First-principles data

| crystal | space group | system | experimental value | theory | remark | result |
|---|---|---|---|---|---|---|
| Zn3SeS2 | Imm2 | - | - | DFT-r2SCAN | - | density 4.56 g/cc; formation energy with respect to competing phases 6 meV atom⁻¹; cohesive energy 3.07 eV atom⁻¹ |
| RbVCl6 | C2/c | (111) surface | - | r²SCAN+rVV10 | - | surface energy per unit area 0.17 J/m² |
| TlSbSe2 | P2_1/m | - | - | Boltzmann equation in r²SCAN+rVV10 | - | ratio of coherence conductivity κc to total lattice thermal conductivity κL at 300 K (BTE with the r2SCAN functional) 32.39 %; lattice thermal conductivity anisotropy ratio κ_max/κ_min at 300 K (BTE, r2SCAN) 3.04; lattice contribution to the thermal conductivity along the least conducting axis at 300 K, calculated by solving the BTE with the r²SCAN functional 0.34 W m-1 K-1; average relative linewidth ⟨Γ/ω⟩ at 300 K from the r2SCAN phonon Boltzmann equation 7.88 %; average lattice thermal conductivity at 300 K (r2SCAN+rVV10) 0.62 W m-1 K-1 |
| InNb2Zr2 | P4/mmm | - | - | DFT-r2SCAN | - | total magnetic moment per atom 0.00 μB/atom |
| Y3CaO2N2 | P4/mmm | compare: mixture | - | LDA against the same mixture relaxed again | - | LDA energy relative to the mixture of competing phases 15 meV atom⁻¹ |
| SOF2 | Pmn2_1 | - | - | HSE06+D3 | - | total magnetic moment per atom 0.00 μB/atom |
| BiAsSe2 | R-3m | - | - | DFT-PBEsol | - | density 7.03 g/cc; formation energy with respect to competing phases 212 meV atom⁻¹; electronic density of states at the Fermi level N(EF) 0.23 per eV per atom |
| As4S4 | I-42m | - | As4S4 (α-realgar, P21/c): band gap = 2.4 eV | r²SCAN+rVV10 | - | computed band gap Eg 1.67 eV |
| Sc3O2S2 | R-3m | - | - | linear response in PBEsol | - | electron-phonon coupling constant λ 0.95 |
| Li6Y2Mg11 | R-3m | - | - | DFT-r2SCAN | - | total magnetic moment per atom 0.00 μB/atom |
| Au4Ta5Mg3 | P4/mmm | spin-orbit: if heavy | - | the bands' velocities (r²SCAN, with PBEsol's spin-orbit correction) | - | unscreened plasma frequency (r2SCAN, spin-orbit corrected where applicable) 4.52 eV |
| MoBeO4 | I-4 | - | - | r²SCAN+U | - | compression modulus 7 GPa |
| W2MgO6 (100) | P4_2/mnm | - | - | DFT-r2SCAN | - | surface energy per unit area 1.02 J/m² |
| HgBa2S3 | Pnma | - | density = 5.65 g/cm³ (orthorhombic, X-ray density) | DFT-r2SCAN | - | density 5.55 g/cc; formation energy with respect to competing phases 4 meV atom⁻¹; cohesive energy 3.97 eV atom⁻¹ |
| BiYCs3Sb | Pccm | - | - | DFT-r2SCAN | - | V/N 52.4 Å³ per atom |
| Ti2BiKO6 | I4mm | - | - | DFT-r2SCAN | - | total magnetic moment per atom 0.00 μB/atom |
| CaKHF2 | Pnma | - | - | DFT-HSE06 | - | computed direct gap Eg^dir 6.18 eV |
| InNaGeSe4 (100) | I-4 | - | - | r²SCAN+rVV10 | - | surface energy per unit area 0.54 J/m² |
| rock-salt TaC | - | wavelength: 633, thickness: 10 | - | r²SCAN, for the best-conducting or the mean polarisation | above a zero of ε1 at 2.72 eV that is too damped to count | Epl of the lowest plasmon mode (best-conducting or average polarization) 18.51 eV |
| K3SbSeS3 | R3c | - | - | r²SCAN+rVV10 | - | compression modulus 19 GPa |
| La2W3O12 | P-421m | - | - | r²SCAN0 | - | electronic dielectric constant 2.81; frequency of the lowest Γ-point optical mode 36 cm⁻¹; highest phonon frequency at Γ with the non-analytical term correction 1037 cm⁻¹ |
| CsSb | P2_1/c | temperature: 300 | - | Boltzmann equation in PET-MAD, on a structure that the potential relaxed and DFT didn't | - | off-diagonal share of the lattice thermal conductivity at 300 K in an MLIP-based BTE calculation 20.00 %; relative weight of the four-phonon channel in the scattering of phonons that carry heat, from MLIP-based Boltzmann transport at 300 K 19.0 %; phonon MFP at 50% of cumulative κL at 300 K from the Boltzmann transport equation with an MLIP 9.4 nm; lattice thermal conductivity κa at 300 K (Boltzmann transport, ML potential) 0.26 W m-1 K-1; lattice contribution to the thermal conductivity along b at 300 K (Boltzmann transport, ML interatomic potential) 0.49 W m-1 K-1; lattice thermal conductivity along [001] at 300 K obtained by solving the BTE with MLIP force constants 0.34 W m-1 K-1 |
| DyHS | P4/nmm | - | - | DFT-HSE06 | 4f levels left out | computed direct gap Eg^dir 0.81 eV |
| ThRuH2 | P-6m2 | - | - | DFT-r2SCAN | - | V/N 13.7 Å³ per atom |